Ti5Ir (P4/mmm) by PBEsol → lowest optical-branch frequency at the BZ center (negative for an imaginary mode) 105.5 1/cm
tetragonal YCo2Al2 (I4/mmm) by MACE-MPA-0 (machine-learned potential) → lowest optical-branch frequency at the BZ center (negative for an imaginary mode) 131.9 1/cm